First-principles data

Formula & Symmetry & Theory & Lowest ω$_{opt}$(Γ) (< 0 if imaginary) [cm^-1] \\
\hline
Nb$_3$CrN$_4$ & R$\bar{3}$m & SevenNet-l3i5 (machine-learned potential) & 84.16 \\
V$_6$CSe$_2$ & C2/m & PET-OMat-S (machine-learned potential) & 101.5 \\
Ga$_2$B$_2$NAs$_3$ & Amm2 & HSE06 & -565.4 \\
Ac$_2$HfN$_2$Te$_2$ & I4/mmm & SevenNet-0 (machine-learned potential) & 46.25 \\